rutile GeO2 [P42/mnm], vacancy of O, charge +1, spin 1/2, about C2v symmetry, nucleus: Ge with 5 O at 1.78 to 1.85 Å, 3.7 Å from the atom with the most spin by HSE06 (remark: this charge is never the stable one; the isotropic part lacks core polarization) => ⁷³Ge isotropic HF parameter a -13.6 MHz, ⁷³Ge dipolar hyperfine constant T (A∥ = a$_{iso}$ + 2T) -1.05 MHz
zinc-blende SiGe [F-43m], vacancy of Si next to interstitial H, an ordered alloy, charge 0, spin 1/2, about Cs symmetry, nucleus: Ge with 3 Si at 2.39 to 2.40 Å, with the most spin by PBEsol on HSE06 geometries (remark: the isotropic part lacks core polarization) => ⁷³Ge isotropic HF parameter a -113 MHz, ⁷³Ge dipolar hyperfine constant T (A∥ = a$_{iso}$ + 2T) -14.6 MHz
germanium, germanium vacancy neighboring an oxygen interstitial defect, at the measured lattice, charge -1, spin 1/2, about Cs symmetry, nucleus: Ge with 4 Ge at 2.45 to 2.49 Å, 4.3 Å from the atom with the most spin by DD-PBE0 on HSE06 geometries (remark: probably depends on the cell's size; sensitive to the k-mesh; the isotropic part lacks core polarization) => ⁷³Ge isotropic HF parameter a -14.4 MHz, ⁷³Ge dipolar hyperfine constant T (A∥ = a$_{iso}$ + 2T) -1.60 MHz